Computed values

With optB88-vdW//rev-vdW-DF2, we obtain for the reaction Mo(acac)2* + O* → Mo(acac)* + CH3C(O)2CHC(CH3)O* on Mo(321) (acac: acetylacetonate) (remark: this method puts whole depositions too far uphill) a reaction energy at infinite separation of the adsorbed species of 0.42 eV.

With rev-vdW-DF2, we obtain for the elementary step Ru(C2H5)* + O* → Ru(C2H4)* + OH* on Ru(10-15) (remark: this method puts whole depositions too far uphill) a reaction energy at infinite separation of the adsorbed species of 0.01 eV.

With HSE06-D3(BJ)//r2SCAN+rVV10, we obtain for the reaction O-H* + Ru(tmm)(CO)3 → O-Ru(CO)3(tmm·H)* (Ru(tmm)(CO)3 = tricarbonyl(trimethylenemethane)ruthenium) on a-InGaZnO4 slab with 6.9 surface OH per nm² (cell footprint 1.16 nm²) (remark: not checked against measurements; one patch of a glass that a learned potential made; the slab has a lower form) a reaction energy to the adsorbed products, relative to the separated reactants of -0.69 eV.

With r2SCAN+rVV10, we obtain for the reaction Ru(tmm)(CO)3 → Ru(tmm)(CO)2* + CO* (Ru(tmm)(CO)3 = tricarbonyl(trimethylenemethane)ruthenium) at a full inhibitor layer of thiophene (bound by thiophene → C4H3S* + ½ H2; 3.9 per nm²), less one molecule per cell, on pristine TiN(100) (cell footprint 1.78 nm²) (remark: not checked against measurements) a reaction energy to the adsorbed products, relative to the separated reactants of -0.08 eV.